[the RPA on a reaction (on r²SCAN's orbitals, with some energies from r²SCAN)] InAlN2 in Pna21, reaction: release_N2 (remark: from its rivals): energy to give off N2 by the RPA = 0.15 eV per molecule